Computed values

At the HISS level, an O vacancy with added H near the interface of amorphous SiO2 on amorphous InGaZnO4 (5.6 Å into the amorphous SiO2 from interface 1) (remark: one site in one model; the passivant doesn't stay bonded at the defect; an unsure charge correction; its depth differs with its charge; not checked against measurements) shows a defect passivation energy, H$_2$ molecule reference, mid-gap Fermi level of amorphous InGaZnO$_4$ (negative = energy released) of -1.91 eV.